Q: What does r2SCAN+rVV10 give for one Zn atom on suspended single-layer 1T-PtS2 with a closest-spaced pair of V_S, one per face (at the transition state for crossing the sheet)?
A: The distance from the sheet's mid-plane is 0.79 Å, the Bader charge of Zn is 0.86 e, the shortest Zn-S distance is 2.22 Å, the shortest Zn-Pt distance is 2.42 Å and the deformation energy of the sheet is 3.34 eV.

Q: What does r2SCAN + harmonic transition-state theory give for Cl_i diffusion in elemental tantalum (Ta) (space group No. 229) (remark: not checked against measurements; most of the impurity would be trapped at vacancies, so a measured diffusivity would be lower)?
A: The log10 of the diffusivity in m²/s (100 °C) is -21.6, the log10 of the diffusivity in m²/s (400 °C) is -15.0, the log10 of the diffusivity in m²/s (800 °C) is -12.0, the activation energy of diffusion (Arrhenius slope at 400 °C) is 1.09 eV and the log10 of the diffusion prefactor D0 in m²/s (400 °C) is -6.8.